ZnTlY3P4 (P-43m, #215), +1.6% biaxial strain in the (001) plane, other dimensions held / DFT-PBE / frequency of the lowest Γ-point optical mode (negative values denote imaginary frequencies): 47.08 cm-1 / orientationally averaged electronic relative permittivity ε_r,∞: 8.193